r²SCAN gives an O atom (bonded to 3 Ga; 3.51 Å from the defect) at interstitial H (charge -1; as a hydroxyl; nearest metals Ga at 2.3 Å, Ga at 2.8 Å, Ga at 2.8 Å, Ga at 2.8 Å and Ga at 3.2 Å) in amorphous ternary oxide containing indium and gallium in a mole ratio of 1 to 5 (remark: such values missed their lab check; a learned potential made the glass; the structure isn't a minimum in HSE06; metals trap two of the electrons, and in HSE06 such forms are almost never as stable as charge +1) a ¹⁷O quadrupole coupling C_Q (eQV_zz/h) of 4.35 MHz and a quadrupole asymmetry parameter η of 0.20.
ωB97X-D3(BJ) gives the gas-phase formation of IrH3F3 and HF from IrH2F4 and H2 by protonolysis (remark: a species has a lower, rearranged form; a species is a high-lying quartet, not what would really form) a ΔS_rxn at 298 K and 1 bar of 31.7 J/(mol K) and a ZPE contribution to the enthalpy of reaction of 11.9 kJ/mol.
r2SCAN+rVV10//rev-vdW-DF2 predicts that SiI2N(CH3)2 adsorbed on Si-terminated ZrSi2(021) (axes c < a < b) (remark: the same calculation in rev-vdW-DF2 missed its lab check; some starts fell apart, so it may be short-lived) has a ΔE_form against gas-phase CH4, NH3, SiH4, HI and H2 of -1.38 eV.
DD-PBE0 on r2SCAN geometries gives an isolated Mo atom dissolved in sp²-bonded a-BN (EF at midgap) (remark: not checked against measurements; the glass is a bond-switching model) an energetically favoured charge state of 1 e.